r2SCAN+SOC gives a neutral Ga vacancy in In2GaBSb4 in Pmm2, #25 (supercell size: 32 atoms) an average DOS within approximately ±0.4 eV of the Fermi level of 0.313 states/eV per atom. DFT (r2SCAN) predicts that Al substituting for Zn (next to 12 Zn) in PdZn7 in Fm-3m (1 in 28) has an average DOS within approximately ±0.4 eV of the Fermi level of 0.264 states/eV per atom. hybrid DFT (HSE06) gives a neutral Ir vacancy in V2Ru5Ir in Amm2 (32-atom cell) an average DOS within approximately ±0.4 eV of the Fermi level of 0.813 states/eV per atom. DFT (r2SCAN) gives Pb on the Ag site in Mg8LaAg4 in I4/mmm, #139 (25% Pb doping) an average DOS within approximately ±0.4 eV of the Fermi level of 0.396 states/eV per atom. hybrid DFT (HSE06) predicts that a neutral Al-on-Ir antisite defect in Ti2IrNiCu2Al2 in P-4m2, #115 (supercell size: 32 atoms) has an average DOS within approximately ±0.4 eV of the Fermi level of 0.301 states/eV per atom. MS0 gives Pb on the Mo site (6-fold site) in WMo9Ge6 in C2, #5 (1 of 18 replaced) an average DOS within approximately ±0.4 eV of the Fermi level of 0.717 states/eV per atom. vdW-DF-C09 predicts that a neutral Hf vacancy (11-fold site) in Hf6SiBi2 in P31m, #157 (supercell size: 27 atoms) has an average DOS within approximately ±0.4 eV of the Fermi level of 0.468 states/eV per atom. DFT (LDA) predicts that a neutral H interstitial defect in PdAu12Ag3 in P4/mmm, #123 (supercell size: 32 atoms) has an average DOS within approximately ±0.4 eV of the Fermi level of 0.303 states/eV per atom.